Q: What does HISS give for N on O's site in amorphous Ga-Zn oxide (Ga:Zn = 1:5) (at an O site originally bonded to Ga at 1.82 Å, Zn at 1.94 Å, Zn at 2.07 Å, Zn at 2.11 Å) (remark: a learned potential made the glass; not checked against measurements, and a related check on crystals missed; a single hole may be bound too weakly; one site in one model; includes a lasting rearrangement of the glass)?
A: The correlation energy U including structural relaxation is -0.42 eV.

Q: What does r²SCAN give for oxygen interstitial (O_i) in a-In-Ga-Zn-O with In:Ga:Zn = 3:1:1 (at a site where it rests at charge 0 as a peroxide ion, with O bonded to Zn at 1.96 Å, In at 2.22 Å, In at 2.26 Å, and O bonded to Ga at 2.03 Å, Zn at 2.05 Å, In at 2.59 Å) (remark: a learned potential made the glass; not checked against measurements, and a related check on crystals missed; a single hole may be bound too weakly; one site in one model; a lower form of another sort isn't counted)?
A: The correlation energy U including structural relaxation is -0.25 eV.